According to mTASK, the (001) surface of rock-salt KBr (19.7 Å slab) (remark: doubtful) has an absorptance of the freestanding film at 589 nm of 0.000 % and an absorptance of the freestanding film at 193 nm of 0.004 %.
At the HSEsol level, the (001) surface of pyrite-type SiN2 (11.1 Å slab) shows an absorptance of the freestanding film at 589 nm of 0.000 % and an absorptance of the freestanding film at 193 nm of 2.759 %.
At the rev-vdW-DF2 level, an isolated sheet of monoclinic AlB3N2P2 (space group Cm, No. 8) (1-layer) shows an absorptance of the freestanding film at 589 nm of 0.008 % and an absorptance of the freestanding film at 193 nm of 16.52 %.
According to rVV10, an isolated sheet of monoclinic HgPH3 (space group P2_1/m, No. 11) (3-layer) has an absorptance of the freestanding film at 589 nm of 0.004 % and an absorptance of the freestanding film at 193 nm of 13.95 %.
At the TASK level, an isolated sheet of orthorhombic NbO2I (space group Pnma, No. 62) (1-layer) shows an absorptance of the freestanding film at 589 nm of 1.378 % and an absorptance of the freestanding film at 193 nm of 13.96 %.
According to HSEsol, an isolated sheet of monoclinic HfSSe (space group P2_1/m, No. 11) (2-layer) has an absorptance of the freestanding film at 589 nm of 1.282 % and an absorptance of the freestanding film at 193 nm of 24.77 %.
According to TASK, a (100)-cut slab of Rb2AuCuTe2 (≈8-Å-thick layer with the outermost Rb substituted by Tl, indices in the ordered crystal's lattice basis) has an absorptance of the freestanding film at 589 nm of 3.912 % and an absorptance of the freestanding film at 193 nm of 8.026 %.
At the HSE level, the (100) surface of PbSnO3 (space group C2/m) (18.8 Å film) shows an absorptance of the freestanding film at 589 nm of 0.000 % and an absorptance of the freestanding film at 193 nm of 20.11 %.